DFT results

beta-Ga2O3 (C2/m), interstitial Mn by DD-RSH-CAM => shortest Mn–O bond length, q = +6 1.86 Å, shortest Mn–O bond length, q = +4 1.83 Å, shortest Mn–O bond length, q = +3 1.85 Å, shortest Mn–O bond length, q = +2 1.92 Å, shortest Mn–O bond length, q = +1 1.95 Å
polar orthorhombic ZrO2, Mn at the Zr position by DFT-r2SCAN (remark: this charge state isn't settled) => shortest Mn–O bond length, q = +3 1.63 Å, off-center displacement of Mn (charge state +3) 0.27 Å, shortest Mn–O bond length, q = +1 1.88 Å, off-center displacement of Mn (charge state +1) 0.38 Å
rhombohedral GaInZnO4 (R3m, rhombohedral), Mn at the Zn position by DFT-r2SCAN => shortest Mn–O bond length, q = +3 1.73 Å, off-center displacement of Mn (charge state +3) 0.12 Å, shortest Mn–O bond length, q = +2 1.83 Å, off-center displacement of Mn (charge state +2) 0.18 Å, shortest Mn–O bond length, q = +1 1.90 Å, off-center displacement of Mn (charge state +1) 0.18 Å
cubic MgO (Fm-3m, cubic), Mn at the Mg position by DFT-HSE06 (remark: this charge state isn't settled) => shortest Mn–O bond length, q = +2 1.93 Å, off-center displacement of Mn (charge state +2) 0.00 Å, shortest Mn–O bond length, q = +1 1.94 Å, off-center displacement of Mn (charge state +1) 0.00 Å
rutile TiO2, interstitial Mn atom by DFT-r2SCAN (remark: this charge state isn't settled) => shortest Mn–O bond length, q = +3 1.82 Å